Simulation summary

We ran ωB97M-V/SMD//B3LYP-D4 with no outer waters on [Ga(C4H5NO4)(H2O)3]⁺(aq) (octahedral, singlet, ligand bound by 1 amine N and 2 carboxyl O; ligand, in any protonation state: iminodiacetate) and found that its lowest Wiberg bond order from Ga to the ligand's carboxyl O is 0.46, its highest Wiberg bond order from Ga to the ligand's carboxyl O is 0.47, its Wiberg bond order from Ga to the ligand's amine N is 0.39, its lowest Wiberg bond order from Ga to water is 0.36 and its highest Wiberg bond order from Ga to water is 0.39.

We ran ωB97M-V/SMD//B3LYP-D4 with no outer waters on the [Ga(C10H12N2O8)]⁻ anion in water (distorted octahedral, singlet, ligand bound by 2 amine N and 4 carboxyl O; ligand, in any protonation state: ethylenediaminetetraacetate) and found that its lowest Wiberg bond order from Ga to the ligand's carboxyl O is 0.43, its highest Wiberg bond order from Ga to the ligand's carboxyl O is 0.47 and its Wiberg bond order from Ga to the ligand's amine N is 0.32.